Computed values

- missing nitrogen atom near the interface of Al₀.₅Ga₀.₅N coherently grown on GaN(0001), 3.6 Å into the GaN from interface 2, the N face, (000-1), of GaN against Al0.5Ga0.5N, at a site bonded to 4 Ga, Fermi level at the VBM of GaN, against N2 molecules: DFT (r2SCAN) (remark: one site in one model; not checked against measurements) formation energy (charge +3) 2.01 eV, formation energy (charge +2) 1.95 eV, formation energy (charge +1) 1.84 eV, formation energy (charge 0) 4.28 eV, formation energy (charge -1) 6.88 eV
- cyclo[CCCH₂CH₂CCCH₂CH](ads) + O(ads) → cyclo[CCCH₂CH₂CCCHCH](ads) + OH(ads) on Ir(100): optB88-vdW//rev-vdW-DF2 (remark: the same calculation in rev-vdW-DF2 missed its lab check) activation barrier from the separately adsorbed reactants 1.03 eV
- (001)-oriented anatase TiO₂ after surface hydroxylation (4.7 × 10¹⁴ terminal OH groups/cm²), Ti atom (in F3Ti; bonded to 3 F, and to 2 O of the surface) of the adsorbed product of the step O-H* + TiF4 → O-TiF3* + HF, adsorbed at an areal density of 0.78/nm²: PBEsol ΔSCF on r2SCAN+rVV10 geometries (remark: its lab check passed, but had no case like this; the real surface's full reconstruction is left out; its calibration, in a metal, may not carry over; the product may have lower forms; less sure, as electrons probably drifted into a level that the hole pulls down; less sure for a transition metal in a compound) core-level Ti 2p3/2 binding energy (from the vacuum level of the adsorbate-free surface, calibrated to one measured line) 463.67 eV
- zinc-blende GeSi (space group #216), platinum in an interstitial position, ordered host, defect in charge state 0: PBEsol (partly with r2SCAN force constants) + T-matrix (remark: not checked against measurements; from a small supercell, whose images affect the defect strongly; the real, disordered material conducts heat much less well; rough, as an atom is too loosely held to be harmonic) lowest resonant phonon-scattering frequency (sharp or broad, from the scattering phase shifts) 0.85 THz